| Crystal | Symmetry | System | experiment | Functional | Remark | Result |
|---|---|---|---|---|---|---|
| barium strontium indium nitride Ba3SrIn4N4 | I4mm, tetragonal | - | - | PET-OMAD-S (machine-learned potential) | - | volume per atom 22.6 Å³/atom |
| scandium oxide Sc6O | P-31m, trigonal | - | - | SCAN+rVV10 | - | density of states within about 0.2 eV of the Fermi energy 1.433 states/eV per atom |
| NaGaGeO4 | I-4, tetragonal | - | - | SevenNet-l3i5 (machine-learned potential) | - | bulk modulus B 50 GPa |
| Li6Ag2B | Fm-3m | - | - | DFT (r2SCAN) | - | density of states within about 0.2 eV of the Fermi energy 0.398 states/eV per atom |
| Cs2Ga2As2O | C2/m, monoclinic | - | - | hybrid DFT (HSE06) | - | volume per atom 27.0 Å³/atom |
| titanium disulfide (TiS2) | P4_2/mnm, tetragonal | at 6 GPa | - | GFN1-xTB (tight binding) | without LO-TO splitting | top zone-centre optical mode 418 cm^-1 |
| SnGe5N8 | F-43m | - | - | DFT (PBEsol) | without LO-TO splitting | top zone-centre optical mode 880 cm^-1 |
| Bi3SbO4F4 | Cm, monoclinic | - | - | RS-DDH | - | calculated E_g (direct) 4.727 eV |
| SrAg2SiSSe3 | P1 | - | - | AM05 | - | formation energy per atom -0.78 eV per atom |
| In5GaSe3S3 | P3m1, trigonal | +0.75% biaxial strain in the (0001) plane | - | r²SCAN+D3(BJ) | - | strain along the (0001) plane normal -0.568 % |
| molybdenum ruthenium silicide MoRu3Si2 | P4/mmm, tetragonal | - | - | DFT (r2SCAN) | - | minimum optical phonon frequency ω_min at the Γ point (imaginary modes negative) 77.56 cm^-1 |
| CrB-type VB | Cmcm | - | band gap 0 eV (metallic, no gap) | HISS | - | calculated band-gap energy 0.00 eV |
| In4Al2As3Bi3 | P3m1, trigonal | - | - | DFT (PBEsol) | - | volume per atom 30.8 Å³/atom |
| YHfNO2 | I2_12_12_1, orthorhombic | - | - | DFT (r2SCAN) | - | harmonic mean of the directional hole effective masses 1.006 m_0 |
| Sc-Zr-Au compound Sc2Zr2Au | I4/mmm, tetragonal | - | - | rev-vdW-DF2 | - | volume per atom 21.4 Å³/atom |
| indium tantalum niobium oxide In2TaNbO8 | P2, monoclinic | +1.5% biaxial strain in the (010) plane | - | HSE06+BSE | - | E_B of the lowest-lying direct exciton 0.605 eV; optical gap (lowest bright exciton) 4.477 eV; RI at 589 nm (incl. excitons) 2.285 |
| Ta3Mo5 | Im-3m | - | - | PET-OMat-S (machine-learned potential) | - | minimum optical phonon frequency ω_min at the Γ point (imaginary modes negative) 134.5 cm^-1 |
| SrRh2As2 | I4/mmm | - | - | AM05 | - | density of states within about 0.2 eV of the Fermi energy 0.621 states/eV per atom |
| titanium iridium phosphide TiIr5P | P4/mmm, tetragonal | on the lattice of TiPt5P | - | DFT (PBEsol) | without LO-TO splitting | top zone-centre optical mode 306 cm^-1 |
| dinickel germanide (Ni2Ge) | P6_3/mmc, hexagonal | - | - | WC | - | density of states within about 0.2 eV of the Fermi energy 0.608 states/eV per atom |
| potassium scandium chloride K3ScCl6 | R-3, rhombohedral | - | - | DFT (LDA) | - | Debye temperature Θ_D from the average sound velocity 176.4 K |
| CsRbBr2F2 | I4mm, tetragonal | at 1 GPa | - | optPBE-vdW | - | volume per atom 28.4 Å³/atom |
| copper gallium sulfide Cu2Ga2S5 | P-3m1, trigonal | - | - | r²SCAN+rVV10 | - | volume per atom 18.3 Å³/atom |
| PdCo3GeSi3 | R3, rhombohedral | - | - | PET-OMat-S (machine-learned potential) | - | volume per atom 12.1 Å³/atom |